- Ca2Mg3Ag (No. 194), substitutional lead impurity at the silver site, 1 in 6: DFT-HSE06 substitution energy -0.63 eV
- Ti2Ir9Ni (No. 123), neutral hydrogen interstitial, 48-atom cell: DFT-PBEsol DOS within ~0.4 eV of EF 0.901 states/eV per atom
- CaPdSeO6 (P312): DFT-r2SCAN computed widest gap in the density of states around EF 2.129 eV, computed electronic gap between occupied and empty levels 2.129 eV
- Ba2Sr3Ga5Sn (No. 187), substitutional antimony impurity at the tin site, 1 in 4: DFT-r2SCAN a-axis length 5.858 Å, unit-cell parameter c 10.69 Å, avg. dopant–NN distance (5 neighbors) 3.454 Å, change in cell volume per atom -0.127 %
- SrGeV2O8 (C2/m), (100) surface, 8.4 Å film: HSEsol electron affinity χ 5.00 eV
- BaMgPdZn (No. 160), neutral native palladium interstitial, 32-atom cell, from the pure elements: vdW-DF3-opt2 (remark: doubtful: it includes the strain energy of another functional's geometry) defect formation enthalpy ΔHf -0.24 eV
- Al2Si2P3Br3 (P31m), sheet, 1 layer: HSE06+D3 (remark: doubtful) electron affinity χ 3.33 eV
- PdZn7 (No. 225), neutral oxygen interstitial, 32-atom cell, Pd-rich: MACE-MPA-0 (machine-learned potential) defect formation enthalpy ΔHf -1.58 eV
- FeNiGa2 (P4/mmm), Ru substituting for Fe, 1 in 8: r2SCAN+rVV10 (remark: doubtful: the cells may be in different spin or electronic states, so their differences needn't come from the stated change) substitution energy -2.11 eV
- M-fergusonite LuNbO4, substitutional dysprosium impurity at the lutetium site, 25% Dy: DFT-r2SCAN M_tot per cell 5 μ_B, largest on-site spin moment 4.923 μ_B
- TaVSi (P-62m): DFT-r2SCAN mass density 9.811 g/cm^3, mean nearest-neighbour (NN) spacing 2.516 Å, a-axis length 6.691 Å, unit-cell parameter c 3.404 Å, average distance between Si and its 6 nearest neighbours 2.531 Å
- 14H polytype of PbI2, atomically thin sheet, 1 layer: rVV10 cleaving energy 0.25 J/m²
- MgInAlO4 (No. 8), neutral aluminum monovacancy (4-fold site), 28-atom cell, from the pure elements: rev-vdW-DF2 (remark: doubtful: it includes the strain energy of another functional's geometry) defect formation enthalpy ΔHf 11.23 eV
- Ti3Ni3GeSi2, slab model of the (10-10) surface, about 10 Å thick (on the ordered crystal's own axes), with Pb for the outermost Si: DFT-r2SCAN DOS within ~0.2 eV of EF 0.768 states/eV per atom
- Mn2NiO8 (No. 147), atomically thin sheet, 2 layers: rVV10 computed band-gap energy 0.45 eV
- TiVO3 (No. 148), substitutional fluorine impurity at the oxygen site, 1 in 24: DFT-r2SCAN computed widest gap in the density of states around EF 0.320 eV, computed electronic gap between occupied and empty levels 0.320 eV
- Cu4Zn5 (No. 139), substitutional cadmium impurity at the zinc site (next to 6 Cu and 6 Zn), 1 in 15: DFT-r2SCAN a-axis length 8.002 Å, unit-cell parameter c 3.639 Å, avg. dopant–NN distance (12 neighbors) 2.696 Å, change in cell volume per atom 2.142 %
- ordered MgSe0.8Te0.2(100) surface (No. 119), 6.4 Å film: MS0 electron affinity χ 2.85 eV
- Fe3O4 (No. 227), substitutional bromine impurity at the iron site (4-fold site), 1 in 12: DFT-PBEsol DOS within ~0.4 eV of EF 0.794 states/eV per atom, spin polarisation near the Fermi level -72.93 %, M_tot per cell 28.87 μ_B, largest on-site spin moment 3.634 μ_B
- Ag2Cu7 (No. 162), neutral silver monovacancy, 27-atom cell, Ag-rich: DFT-r2SCAN defect formation enthalpy ΔHf 0.35 eV
- ScNi2Si (P63/mmc), neutral Ni vacancy, 32-atom cell: DFT (LDA) DOS within ~0.4 eV of EF 0.560 states/eV per atom
- HfZr5O6 (P-62m): DFT-PBEsol atomic volume 12.6 Å^3/atom
- FrY2F7 (No. 65), neutral yttrium monovacancy, 30-atom cell: DFT-HSE06 computed widest gap in the density of states around EF 4.768 eV, computed electronic gap between occupied and empty levels 1.371 eV, M_tot per cell 3 μ_B, largest on-site spin moment 0.901 μ_B
- Cr4AuGaC2 (No. 187), neutral chromium monovacancy (site 2 of 2), 32-atom cell, from the pure elements: GAM (remark: doubtful: it includes the strain energy of another functional's geometry) defect formation enthalpy ΔHf 0.63 eV